| Formula | Symmetry | Case | Theory | Remark | Surface energy [J/m2] |
|---|---|---|---|---|---|
| Cu2Al5 | I4/mmm | (101) surface, 8.3 Å film | WC | doubtful: it includes the strain energy of another functional's geometry | 1.39 |
| hexagonal TiPdGe(11-20) | P-6m2 | t_film = 8.5 Å | r2SCAN | - | 1.75 |
| cubic Sr2P(001) | Fd-3m | t_film = 9.3 Å | r2SCAN+D3(BJ) | - | 0.51 |
| trigonal Ga3AlPAs3(11-20) | P3m1 | t_film = 4.0 Å | PET-OMAD-S (machine-learned potential) | - | 0.60 |
| hexagonal LaIrSn(10-10) | P-62m | t_film = 19.3 Å | HSE06 | doubtful: it includes the strain energy of another functional's geometry | 1.18 |
| trigonal CsCaInBr6(11-20) | P312 | t_film = 7.2 Å | r2SCAN+D4 | - | 0.18 |
| orthorhombic ScIn2N3(010) | Immm | t_film = 9.3 Å | LDA | doubtful: it includes the strain energy of another functional's geometry | 1.10 |
| orthorhombic CaMgGe(100) | Pnma | t_film = 7.4 Å | HSE03+SOC | - | 0.85 |
| trigonal TiNi3Zn2(10-10) | P-3m1 | t_film = 10.6 Å | PBEsol | - | 2.18 |
| MoAs2 | C2/m | (110) surface, 6.1 Å film | r2SCAN+SOC | doubtful: it includes the strain energy of another functional's geometry | 1.13 |
| monoclinic InSbTe4(010) | C2/m | t_film = 8.6 Å | PBEsol | - | 0.37 |
| trigonal Co2Ag(10-11) | P-3m1 | t_film = 4.5 Å | r2SCAN | - | 1.48 |
| trigonal FrK2H3(11-20) | P-3m1 | t_film = 6.2 Å | HSE06 | - | 0.24 |
| cubic RuAl12(001) | Im-3 | t_film = 11.2 Å | r2SCAN+rVV10 | - | 1.36 |
| orthorhombic Ba2Au2Sn(100) | Immm | t_film = 9.5 Å | PBEsol | - | 0.63 |
| tetragonal Sc5Pd4Zn(110) | P4/mmm | t_film = 9.2 Å | r2SCAN+rVV10 | - | 1.51 |
| orthorhombic HfZr3NbN5(010) | Imm2 | t_film = 6.8 Å | SevenNet-l3i5 (machine-learned potential) | - | 1.21 |
| tetragonal SrMgZnGe2(100) | I-4m2 | t_film = 8.8 Å | r2SCAN | - | 0.89 |
| rhombohedral Fe2Co2Al(0001) | R-3m | t_film = 12.4 Å | EAM (force field) | - | 2.14 |
| monoclinic BaScCuSe3(010) | P21/m | t_film = 8.0 Å | AM05 | doubtful: it includes the strain energy of another functional's geometry | 0.54 |
| Hf2CoAu | P21/m | (010) surface, 6.2 Å film | rMS-RPBEl | doubtful: it includes the strain energy of another functional's geometry | 2.03 |
| TiPt2Cu | P4/mmm | (110) surface, 11.4 Å film | EAM (force field) | - | 1.92 |
| trigonal NbTi2C3(10-10) | P-3m1 | t_film = 10.7 Å | rev-vdW-DF2 | doubtful: it includes the strain energy of another functional's geometry | 3.96 |
| Ag4Zn5 | I4/mmm | (100) surface, 4.1 Å film | HSE06 | doubtful: it includes the strain energy of another functional's geometry | 0.97 |